DFT results

MgLaCuP2 [P3m1, no. 156] by DFT (PBEsol) => orientationally averaged effective hole mass (harmonic average) 0.381 m_0, Voigt–Reuss–Hill shear modulus 45.25 GPa, VRH Young's modulus 115.1 GPa, second-order elastic constant C11 153.4 GPa, second-order elastic constant C12 47.34 GPa
GaAl3As2Sb2 [Cm, no. 8] by DFT-LDA => orientationally averaged effective hole mass (harmonic average) 0.165 m_0, Voigt–Reuss–Hill shear modulus 37.26 GPa, VRH Young's modulus 93.56 GPa, ν (Hill average) 0.256, Vickers hardness (empirical model) 5.626 GPa, longitudinal wave speed c_L in a polycrystal 5.029 km s⁻¹
CsRbNa2SeS [Imm2] by r2SCAN meta-GGA => orientationally averaged effective hole mass (harmonic average) 1.276 m_0, E_mix (ref. CsRbNa2S2 and CsRbNa2Se2, both P4mm) 3.903 meV/atom
BiSeBr [P3m1], sheet, 2 layers by HLE17 => orientationally averaged effective hole mass (harmonic average) 1.536 m_0
BaCa4TeSe4 [C2/m] by DFT (PBEsol) => orientationally averaged effective hole mass (harmonic average) 0.416 m_0, maximum zone-centre vibrational frequency of the computational cell 209.6 cm-1, E_mix (ref. BaCa4Te5 and BaCa4Se5, both C2/m) 7.414 meV/atom
Al3BNP3 [Cm, no. 8] by r2SCAN+D4 => orientationally averaged effective hole mass (harmonic average) 0.363 m_0
In3Al2SbAs4 [Cm, no. 8] by r2SCAN meta-GGA => orientationally averaged effective hole mass (harmonic average) 0.337 m_0
Ta2S5 [C2/c, no. 15] by DFT (PBEsol) => orientationally averaged effective hole mass (harmonic average) 0.233 m_0
Al5GaAsP5 [R3, no. 146] by DFT (PBEsol) => orientationally averaged effective hole mass (harmonic average) 0.396 m_0, median optical transition energy E_med 4.530 eV, E_mix (ref. Ga6AsP5 and Al6AsP5, both R3) 3.741 meV/atom
InSbS [C2/m], sheet, 4 layers by mTASK => orientationally averaged effective hole mass (harmonic average) 5.738 m_0
ZrGeO4 [P4/nbm, no. 125] by DFT (PBEsol) (remark: doubtful) => orientationally averaged effective hole mass (harmonic average) 2.789 m_0
ScAl5N6 [P31m, no. 157] by DFT (PBEsol) (remark: doubtful) => orientationally averaged effective hole mass (harmonic average) 1.142 m_0
Ca6SeS5 [C2/m, no. 12] by r2SCAN meta-GGA => orientationally averaged effective hole mass (harmonic average) 0.509 m_0, Voigt–Reuss–Hill shear modulus 41.75 GPa, VRH Young's modulus 101.5 GPa, ν (Hill average) 0.216, longitudinal wave speed c_L in a polycrystal 6.416 km s⁻¹, S-wave velocity of the polycrystalline material 3.861 km s⁻¹
CaSnSeS [I-4m2] by vdW-DF2 => orientationally averaged effective hole mass (harmonic average) 0.077 m_0, maximum zone-centre vibrational frequency of the computational cell 197.3 cm-1, E_mix (ref. CaSnS2 and CaSnSe2, both P4/mmm) 9.600 meV/atom
Sr3VPO8 [R3m, no. 160] by r2SCAN meta-GGA (remark: doubtful) => orientationally averaged effective hole mass (harmonic average) 2.493 m_0
In3GaSe4Te4 [P1, no. 1] by r2SCAN meta-GGA => orientationally averaged effective hole mass (harmonic average) 0.408 m_0
Li2SrCaMg2Si2N6 [C2] by r2SCAN meta-GGA => orientationally averaged effective hole mass (harmonic average) 1.414 m_0, E_mix (ref. LiCaMgSiN3 and LiSrMgSiN3, both C2/m) 2.623 meV/atom
Ba2ZnAsSb [P21/m, no. 11] by N12 => orientationally averaged effective hole mass (harmonic average) 0.163 m_0
Al2Ga3N3As2 [C2] by DFT (PBEsol) (remark: doubtful) => orientationally averaged effective hole mass (harmonic average) 1.279 m_0
MgZnSnO4 [Imma] by DFT (PBEsol) (remark: doubtful) => orientationally averaged effective hole mass (harmonic average) 1.551 m_0
monoclinic GaTe [C2/m, no. 12], 2D sheet, 1 monolayer by DFT-LDA => orientationally averaged effective hole mass (harmonic average) 0.335 m_0
BaGa2O4 [P6322, no. 182] by DFT (PBEsol) (remark: doubtful) => orientationally averaged effective hole mass (harmonic average) 0.929 m_0
IrSiTe [P21/c] by TASK => orientationally averaged effective hole mass (harmonic average) 0.336 m_0
In5As2P2Sb [P1, no. 1] by r2SCAN meta-GGA => orientationally averaged effective hole mass (harmonic average) 0.077 m_0, E_mix (ref. In5As4Sb and In5P4Sb, both I-4) 1.468 meV/atom
Li2CaI4 [C2/m] by LAK => orientationally averaged effective hole mass (harmonic average) 0.883 m_0
At2Br [C2, no. 5], 2D sheet, layer count 3 by HSE06+D3(BJ) (remark: doubtful) => orientationally averaged effective hole mass (harmonic average) 1.105 m_0
Mg2CoBr6 [P-31m, no. 162], 2D sheet, layer count 2 by r2SCAN+rVV10 => orientationally averaged effective hole mass (harmonic average) 2.385 m_0, maximum spin magnetic moment on a single atom 2.595 μB
AlSe [Cmcm, no. 63] by r2SCAN+D3(BJ) => orientationally averaged effective hole mass (harmonic average) 0.495 m_0
Cs2InBr5 [I4mm] by DFT (PBEsol) => orientationally averaged effective hole mass (harmonic average) 1.512 m_0, Voigt–Reuss–Hill shear modulus 3.51 GPa, VRH Young's modulus 9.42 GPa, second-order elastic constant C11 13.86 GPa, second-order elastic constant C12 7.00 GPa, second-order elastic constant C13 8.66 GPa
TlNbOF4 [C2] by DFT (PBEsol) => orientationally averaged effective hole mass (harmonic average) 1.375 m_0
GeBi2Se4 [Cm, no. 8] by r2SCAN+rVV10 => orientationally averaged effective hole mass (harmonic average) 0.463 m_0
Y4N2Te3 [C2/m, no. 12] by DFT (PBEsol) => orientationally averaged effective hole mass (harmonic average) 0.257 m_0